According to HSE06, Au2CrO2 [P-3m1] has a mean atomic volume of 13.1 Å³/atom. At the BLYP level, Ti<sub>2</sub>WRh [P4/mmm] shows a mean atomic volume of 16.1 Å³/atom. At the OFR2 level, ordered In<sub>0.5</sub>Al<sub>0.5</sub>N [P3m1] (under 2 GPa pressure) shows a mean atomic volume of 12.8 Å³/atom. According to PET-MAD-S 1.6+D3(BJ) (machine-learned potential), BeCdSe2 [Cm] (at 1 GPa) has a mean atomic volume of 21.5 Å³/atom. At the PET-OMAD-S (machine-learned potential) level, PbCd<sub>5</sub>S<sub>6</sub> [R3] shows a mean atomic volume of 26.1 Å³/atom. At the PBEsol level, ScMg<sub>2</sub> [Cmcm] shows a mean atomic volume of 22.5 Å³/atom. At the MACE-MPA-0 (machine-learned potential) level, CdLaYAl [F-43m] shows a mean atomic volume of 27.1 Å³/atom. According to PET-OMAD-S (machine-learned potential), CdZn3Se3Te [R3m] has a mean atomic volume of 25.1 Å³/atom.